Calculated properties

MgBeSe2 (space group Pna2_1) | r²SCAN | total magnetic moment per atom 0.00 μB per atom
Na4CrO5 (space group I4) | r²SCAN | total magnetic moment per atom 0.00 μB per atom
Sr2Rh6P5 (space group I4/mmm) | r²SCAN | total magnetic moment per atom 0.00 μB per atom
Ba2La3Ti3NbO15 (space group P3c1) | r²SCAN | total magnetic moment per atom 0.00 μB per atom
SrFeIrO6 (space group P312) | r²SCAN | total magnetic moment per atom 0.00 μB per atom
ZnP4 (space group P4_12_12) | r2SCAN+rVV10 | total magnetic moment per atom 0.00 μB per atom
Zr3TiN4 (space group P-3m1) | r²SCAN | total magnetic moment per atom 0.00 μB per atom
MnGa3 (space group P4_2/mnm) | r²SCAN | total magnetic moment per atom 0.00 μB per atom